Formula; System; Method; Remark; Result
Ga_Si near the interface of the SiO2-capped polar faces of Al0.25Ga0.75N; SiO2/Al0.25Ga0.75N interface #2 (N-polar, (000-1)), 1.2 Å on the amorphous SiO2 side, bonded to 1N+3O; r²SCAN; "one site in one model; a metastable level in HSE06; includes a wider rearrangement of the stack; involves a charge at which the stack's own anions bond to each other; the same calculation in HSE06 missed its lab check"; Et − Ev (+1/0), Al0.25Ga0.75N 1.42 eV
missing nitrogen atom with 2 added hydrogen atoms near the interface of Si3N4 with the polar faces of Al0.25Ga0.75N; 1.4 Å from interface 1 on the Al0.25Ga0.75N side, metal-face Al0.25Ga0.75N(0001) in contact with Si3N4; TASK; "one site in one model; its depth differs with its charge; the same calculation in HSE06 missed its lab check"; Et − Ev (+1/-1), Al0.25Ga0.75N 3.07 eV